DFT results

Task: estimate the r2SCAN meta-GGA result for SnCd₃SeTe₃ in R3m.
Answer: formation enthalpy -0.46 eV per atom

Task: estimate the DFT (PBEsol) result for CrMn₂Ga in Fm3̄m (remark: doubtful).
Answer: formation enthalpy -0.08 eV per atom

Q: What does MACE-MPA-0 (machine-learned potential) give for Y₄Ag₃AuTe₂ in Imm2?
A: The formation enthalpy is -0.75 eV per atom.

Q: What does LAK give for Be₂GeTiP₄ in I4̄ (remark: doubtful: it includes the strain energy of another functional's geometry)?
A: The formation enthalpy is -0.35 eV per atom.

Q: What does DFT-LDA give for RuCoGa2 in P4/mmm?
A: The formation enthalpy is -0.35 eV per atom.

Task: estimate the DFT (PBEsol) result for Mg3Zn2O5 in C2/m.
Answer: formation enthalpy -2.21 eV per atom

Q: What does HSE06 hybrid DFT give for YLaSi₂ in Amm2?
A: The formation enthalpy is -0.85 eV per atom.

Q: What does RPA@r²SCAN give for RhPtAl2 in Fm-3m?
A: The formation enthalpy is -1.00 eV per atom.

Task: estimate the WC result for Rb₂LiYI₆ in Fm3̄m.
Answer: formation enthalpy -1.74 eV per atom

Task: estimate the DFT-LDA result for WPt₅Al₄ in P4/mmm (remark: doubtful: it includes the strain energy of another functional's geometry).
Answer: formation enthalpy -0.75 eV per atom

Q: What does HSE06 hybrid DFT give for BaPtCuZn in R3m (remark: doubtful: it includes the strain energy of another functional's geometry)?
A: The formation enthalpy is -0.52 eV per atom.

Task: estimate the MACE-MPA-0 (machine-learned potential) result for SrCa₃Bi₆ in C2.
Answer: formation enthalpy -0.64 eV per atom